First-principles data

reactant complex of the gas-phase ligand exchange Ni(acac)2 + AlH(CH3)2 → NiH(acac) + Al(acac)(CH3)2, triplet; acac: acetylacetonate / ωB97X-D3(BJ) / distance between the Al and O atoms that become bonded in the reaction 1.88 Å / Al-O Mayer bond order (bond formed by the reaction) 0.52